Calculated properties

Compound & Symmetry & Case & Theory & Remark & Result \\
\hline
BAs (space group F-43m) doped with Zn to 2.3×10²¹ cm⁻³ (6.25% substitution of B) & - & regularly spaced neutral dopants, constrained to the pristine r2SCAN cell, no SO coupling & TASK on r2SCAN geometries & not checked against measurements & Fermi level depth below the valence band maximum (undoped host, rigid-band approximation, same hole concentration) 0.669 eV; DOS at the Fermi level in the rigid-band approximation (undoped host, same hole density) 5.8e+21 per eV per cm³ \\
(111)-oriented CdF$_2$ surface & - & reaction Cd* + 2 F* + H(Me2amd)(g) → Cd vacancy + CdF(Me2amd)(g) + HF(g) (Me2amd = N,N'-dimethylacetamidinate) at a top Cd atom (originally bonded to 7 F), lateral cell area of 1.50 nm² & rev-vdW-DF2//r2SCAN+rVV10 & r2SCAN+rVV10 missed its lab check on which materials etch & net reaction energy per atom removed 3.68 eV \\
TiC (titanium monocarbide) & Fm$\bar{3}$m, cubic & Cd$_{\mathrm{i}}$ center & DFT-r2SCAN & not checked against measurements; it pushes an atom of C off its site & dissolution energy of Cd, referenced to bulk Cd 8.57 eV \\
N$_2$O adsorbed on a bare In$_{0.5}$Ga$_{0.5}$As(110) slab & - & molecular adsorption, coverage 0.69 nm⁻² & rev-vdW-DF2//r2SCAN+rVV10 & the same calculation in r2SCAN+rVV10 missed its lab check; the alloy is an ordered stand-in & adsorbate binding energy E$_b$ (more negative = stronger binding) -0.24 eV \\
decomposition of SiH$_2$I$_2$* to SiH$_2$I* + I* on Ni/Si-terminated NiSi(111) preloaded with 1.9 (EtCp)/nm² & - & simulation cell of 1.54 nm² in the surface plane & rev-vdW-DF2 & - & Si-I bond length in the transition state (breaking bond) 2.85 Å; imaginary frequency of the transition state (magnitude, rigid slab) 16 cm-1; total net Bader charge of the adsorbed species in the TS geometry -0.34 e; ΔE$_{ZPE}$‡ for the forward reaction 0.01 eV \\
GaN(0001) with 0.75 ML Cl (relative to top-layer Ga) & - & ligand transfer Cl* + Hacac → acac* + HCl, which hands acac to a top Ga atom (originally bonded to 3 N and 2 Cl), lateral cell area of 1.05 nm² & r2SCAN+rVV10 & not checked against measurements; includes a rearrangement after desorption; other bonds change too; the polar slab has an unscreened field & desorption energy (E$_{des}$) of the gas-phase product -0.19 eV \\
Ga dangling bond (backed by two As and one O) with added O near the interface of Al2O3 on cation-terminated In0.5Ga0.5As(001) & - & 0.4 Å below interface 1 on the In$_{0.5}$Ga$_{0.5}$As side, top Al$_2$O$_3$/cation-terminated In$_{0.5}$Ga$_{0.5}$As(001) interface & DFT-HSE06 & one site in one model; the site was built around H, so may be tight; a lower structure may be missing; the passivant also bonds to other atoms; not checked against measurements & binding energy of O relative to a free O atom (positive if bound), charge state +1 before and after binding 4.58 eV; binding energy of O relative to a free O atom (positive if bound), charge state 0 before and after binding 4.36 eV; binding energy with respect to free atomic oxygen (positive if favorable) for a Fermi level at the In$_{0.5}$Ga$_{0.5}$As valence band edge 4.58 eV; binding energy relative to an isolated O atom with the Fermi level at midgap of In$_{0.5}$Ga$_{0.5}$As (positive = bound) 4.58 eV \\
adsorbed SF$_6$ on bare Pd(111) & - & molecular adsorption, coverage 0.95 nm⁻² & rev-vdW-DF2 & the same calculation in r2SCAN+rVV10 missed its lab check & adsorbate binding energy E$_b$ (more negative = stronger binding) -0.21 eV \\
amorphous indium gallium zinc oxide with an atomic ratio of In:Ga:Zn = 5:1:3 & - & O atom (neighbours Ga at 1.92 Å (which has 4 O), Zn at 2.04 Å (4 O), Zn at 2.16 Å (5 O), In at 2.25 Å (5 O); 2.76 Å from the defect) at an O vacancy holding one H (charge +1; as H on metal; the missing O was bonded to 2 In and 2 Zn; nearest metals Zn at 1.8 Å, In at 2.2 Å, In at 2.2 Å, Zn at 2.9 Å and Zn at 3.5 Å) & LAK on r2SCAN geometries & such values missed their lab check; a learned potential made the glass & C_Q (e²qQ/h) of ¹⁷O 2.52 MHz; electric field gradient asymmetry parameter 0.49 \\
(Al, Mo) co-doped monoclinic HfO$_2$ (P21/c) with 6.25% Al and 3.12% Mo on the cation sites & - & fully relaxed Hf$_{29}$Al$_2$MoO$_{64}$ supercell, one special quasi-random structure & DFT-PBEsol & not checked against measurements & average ion-clamped dielectric constant ε$_∞$ 5.04 \\
rearranged amorphous SiO$_2$ with OH, then modified by adding 0.7 HF per nm² & - & recoil ejection of SiF(OH) from the surface, SiF(OH) launched as a whole along the outward normal, its Si having 2 bonds to surface O and lying 2.58 Å below the outermost atom, 1.45 nm² surface cell, T = 0 K & DFT-r2SCAN & a learned potential made the glass & ⟨d(Si-O)⟩ to the surface before the kick 1.61 Å; intra-group Si-O bond length in the unkicked structure 1.59 Å; intra-group Si-F bond length in the unkicked structure 1.59 Å; intra-group O-H bond length in the unkicked structure 0.98 Å; Q$_{Bader}$(group) before recoil 1.60 e; Bader partial charge on the recoil silicon atom before it is kicked 3.24 e \\
initially bare monoclinic HfO2(-111), then modified (O replaced by 2 Cl: 3.1 per nm²) & - & recoil ejection of Hf from the surface, kick along the outward normal to the Hf atom, which has 4 Hf-O and 2 Hf-Cl bonds to the surface and lies 2.33 Å below the highest atom, 1.31 nm² cell at 0 K & r2SCAN+rVV10 on r2SCAN geometries & not checked against measurements & rigid dissociation energy for loss of neutral Hf (no atoms relaxed) 23.62 eV \\
Al(CH$_3$)$_2$Cl adsorbed on the Al/Sc-terminated (111) surface of Al$_3$Sc precovered with 2.5 Me-amd per nm² & - & 2.03 nm² cell, Me-amd: N,N'-dimethylacetamidinate & r2SCAN+rVV10//rev-vdW-DF2 & the same calculation in rev-vdW-DF2 missed its lab check on clean surfaces; an adsorbed state may be short-lived; the clean surface's cell may differ in width; it binds differently on the clean surface & adsorption energy penalty vs. the clean surface (positive = weaker binding) 0.17 eV \\
Mg3CdTe4 & P-43m & Gd on Cd's site, an ordered alloy & r2SCAN+rVV10 & - & Gd–Te nearest-neighbour bond length for charge 0 2.99 Å; distance of the Gd atom from the lattice site, charge 0 0.02 Å \\
clean Ru(0001) & - & C atom (bonded to 3 H and Hf, and to 3 Ru of the surface) of intact adsorbed HfCp2Me2, adsorption density 0.99 nm⁻² & PBEsol ΔSCF on r2SCAN+rVV10 geometries & not checked against measurements; partly dissociated, with a bond stretched by over 18% & core-level C 1s binding-energy shift (relative to C bonded to 3 H and Hf in gaseous HfCp2Me2, after adding the adsorbate-free surface's work function) 1.59 eV \\
ZrB2 & P6/mmm & Cr on Zr's site & optB86b-vdW on r2SCAN geometries & not checked against measurements; may not be converged with the cell's size & defect formation energy of dissolved Cr, chemical potentials fixed by bulk Cr and bulk Zr 3.48 eV \\
reaction MoO2(acac)2* → MoO2(acac)* + acac* on Mo(110) precovered with 9.1 NH per nm² & - & 1.75 nm² cell, acac: acetylacetonate & RPBE//rev-vdW-DF2 & the layer has a lower arrangement that the search missed; the barrier may be too high, as the path starts above the reactants' lowest state; the layer rearranges into a higher form than its reference, and a lower one may exist; only an estimate, as no saddle converged & change in transition-state energy from the clean surface, with both energies relative to the gas 3.85 eV \\
unfunctionalized RuAl(110) & - & ordered monolayer of the carboxylic acid C19H38O2 (R-COOH → RCOO* + ½ H2, R = octadecyl), Γ = 3.99 molecules nm⁻², 1/cell & rev-vdW-DF2 & this kind of calculation missed its lab check; r2SCAN+rVV10's magnetism here may be an artefact; such tilts were far too large & chain tilt angle from the surface normal 46 degrees \\
GaAs (gallium(III) arsenide) & F$\bar{4}$3m, cubic & periodically ordered alloy containing 1 Cd_Ga per 8 Ga lattice sites, neutral Ga$_7$CdAs$_8$ supercell, space group F$\bar{4}$3m, (111)[11$\bar{2}$] shear, all other stress components relaxed & HSE06 on r2SCAN geometries & not checked against measurements; a rough estimate, from a coarse k-mesh; earlier instabilities weren't tested & estimated ideal shear strength (ISS) at the peak strain from r2SCAN 6.11 GPa \\
the aqueous cleavage of the Si-Ge bond of Si(OH)-Ge at a corner of a ten-atom cage cut from silicon and capped with H, as on a (111) face, with Si elsewhere (a cluster model of SiGe) by HF & - & 3 further explicit waters, etchant at 1 mol/L, associative path & ωB97M-V/C-PCM//B3LYP-D4 & this method missed its lab check; in ωB97M-V/SMD it lies below a neighboring minimum, so is no barrier from that side & free energy of the H-transfer transition state TS3 relative to the isolated reactants at 25 °C 59.3 kJ mol⁻¹ \\
H* on Si-terminated CoSi$_2$(111) pre-covered with 6.1 Si nm⁻² & - & simulation cell of 1.49 nm² in the surface plane & RPBE//rev-vdW-DF2 & the same calculation in rev-vdW-DF2 missed its lab check on clean surfaces; the surface itself rearranges; the clean surface's cell may differ in width & adsorption energy penalty vs. the clean surface (positive = weaker binding) -0.16 eV \\
intermediate of the gas-phase ligand exchange BBr3 + Al(N(CH3)2)3 → BBr2N(CH3)2 + Al(N(CH3)2)2Br & - & on the singlet surface, new bonds made with the old ones still present & PBE0-D3(BJ)//ωB97X-D3(BJ) & not checked against measurements & enthalpy at 298 K with respect to the infinitely separated reactants -182.4 kJ mol⁻¹ \\
IrCl(CO) adsorbed on Al/Ir-terminated IrAl(110) precovered with 4.9 I per nm² & - & 1.02 nm² cell & rev-vdW-DF2 & this method missed its lab check on clean surfaces & formation energy referenced to solid Ir and gas-phase CH$_4$, H$_2$O, HCl and H$_2$ 1.15 eV; adsorption energy penalty vs. the clean surface (positive = weaker binding) 0.44 eV \\
unpassivated silicon (100) in the p(2×2) tilted-dimer structure & - & N atom (bonded to 2 C and Hf) of intact adsorbed HfCp(NMe2)3, adsorption density 0.85 nm⁻² & r2SCAN ΔSCF on r2SCAN+rVV10 geometries & not checked against measurements; partly dissociated, with a bond stretched by over 18% & N 1s binding-energy shift relative to gas-phase HfCp(NMe2)3 (N bonded to 2 C and Hf), averaged over 3 atoms of this kind 0.45 eV; ground-state (initial-state) contribution to the N 1s binding-energy shift relative to N bonded to 2 C and Hf in gaseous HfCp(NMe2)3, averaged over 3 such atoms 2.09 eV; final-state effect in the N 1s core-level binding energy shift with respect to N coordinated to 2 C and Hf in gas-phase (C5H5)Hf(NMe2)3, averaged over 3 such atoms -1.64 eV \\
C dangling bond (backed by three Si, a C adatom over a second-layer C) with added H near the interface of nitrided SiO2 on the polar faces of 4H-SiC & - & 0.4 Å into nitrided a-SiO$_2$ from interface 1 (Si-face 4H-SiC(0001)/SiO$_2$) & HISS & one site in one model; a lower structure may be missing; a nearby site is lower; a lower state of another sort isn't counted; the same calculation in HSE06 missed its lab check & E$_{bind}$ relative to an isolated H atom (Fermi energy at the 4H-SiC VBM, positive for exothermic binding) 2.63 eV \\
Pt & Fm-3m & Au migration by the vacancy mechanism, path: the lowest for long-range travel, on Pt's site, paired with a vacancy of Pt & DFT-PBEsol & a rival form or path lies close; this method missed its lab check & lowest principal component of the activation elastic dipole tensor, transition state minus the orientation average of the ground state (positive if the crystal expands) -0.6 eV; intermediate principal value of the saddle-point elastic dipole tensor relative to the orientation-averaged ground state (positive = expansive) 2.8 eV; largest principal value of the saddle-point elastic dipole tensor relative to the orientationally averaged ground-state dipole tensor (positive for lattice expansion) 11.1 eV \\
amorphous In-Zn oxide (In:Zn = 5:1) & - & O atom (bonded to 4 In; 3.62 Å from the defect) at interstitial H (charge -1; as H on metal; nearest metals Zn at 1.8 Å, In at 2.0 Å, In at 3.3 Å, In at 3.3 Å and In at 3.4 Å) & LAK on r2SCAN geometries & such values missed their lab check; a learned potential made the glass; usually not the lowest form at this charge & C_Q (e²qQ/h) of ¹⁷O 2.86 MHz \\
amorphous In-Ga oxide (In:Ga = 1:5) & - & O atom (neighbours Ga at 1.86 Å (which has 4 O), Ga at 1.92 Å (3 O), Ga at 1.98 Å (5 O); 2.4 Å from the defect) at an O vacancy (charge 0; the missing O was bonded to 1 In and 2 Ga; nearest metals In at 1.4 Å, Ga at 1.5 Å, Ga at 2.5 Å, In at 3.4 Å and Ga at 3.6 Å), 1 eV broadening, energy scale calibrated to ZnO's measured peak & r2SCAN with a full core hole & such values missed their lab check; a learned potential made the glass & leading-edge position of the O K-edge XAS at σ$_{abs}$ = 0.25 Mb 532.37 eV; center of mass of the O K-edge XAS spectrum between 528 and 548 eV 538.80 eV; 1st peak energy in O K-XANES (of 3 peaks) 533.8 eV; hν at the 2nd of 3 O K-edge absorption maxima 535.4 eV; energy position of peak 3 of 3 in the O K-edge absorption spectrum 541.4 eV \\
cubic indium sesquioxide & - & (Mg$_{\mathrm{In}}$ + F$_{\mathrm{i}}$) complex, charge -1, spin 1/2, on the In site with 6 O at a mean 2.18 Å, about C1 symmetry, nucleus: In with 6 O at 2.12 to 2.25 Å, 3.52 Å from the atom with the most spin & DD-PBE0 on HSE06 geometries & a lower, rearranged state exists; the isotropic part lacks core polarization & isotropic hyperfine coupling constant a$_{iso}$ for ¹¹⁵In -14.2 MHz; axial hyperfine parameter b for indium-115 (with A∥ = a + 2b) 0.42 MHz \\
AlH$_2$Br* → AlHBr* + H* on the Al-terminated D0₂₃ ZrAl$_3$(110) surface & - & - & rev-vdW-DF2 & this method puts whole depositions too far uphill & surface reaction energy ΔE, each adsorbate in its own cell 0.18 eV \\
the reaction Al(CH3)3* → Al(CH3)2* + CH3* on Al/Cu-terminated η2-CuAl(001) (axes b < c < a) & - & - & harmonic transition-state theory on optB88-vdW//rev-vdW-DF2 & the same calculation in rev-vdW-DF2 missed its lab check on barriers & base-10 logarithm of the forward reaction rate constant in s⁻¹ at 200 °C 12.5; base-10 logarithm of the forward reaction rate constant in s⁻¹ at 300 °C 12.6; base-10 logarithm of the forward reaction rate constant in s⁻¹ at 400 °C 12.6; log10 of the site-normalized backward rate constant in s⁻¹ at unit coverages, 300 °C 9.0; log10 of the reactive uptake coefficient per gas-surface collision at T = 300 °C 0.0 \\
silicon nitride Si-N scission by OH⁻ with N(CH$_3$)$_4$⁺ (aqueous, cluster model Si(NH$_2$)$_2$(OH)-NH$_2$) & - & 3 additional explicit water molecules, 1 M preassociated etchant, associative pathway & ωB97M-V/SMD//B3LYP-D4 & this method missed its lab check & E$_{elec}$(RC) rel. to isolated reactants -66.6 kJ mol⁻¹; TS1 electronic energy relative to infinitely separated reactants (Si-O bond forming, H transferring) -8.2 kJ mol⁻¹; ΔE$_{elec}$ of the first intermediate (adduct) vs. separated reactants -53.4 kJ mol⁻¹; ΔE$_{elec}$ of the H-transfer transition state TS2 vs. separated reactants -33.5 kJ mol⁻¹; INT2 (adduct) electronic energy relative to infinitely separated reactants -66.7 kJ mol⁻¹; ΔE‡_elec (separated reactants → TS3, Si–N bond rupture with H transfer) -60.7 kJ mol⁻¹ \\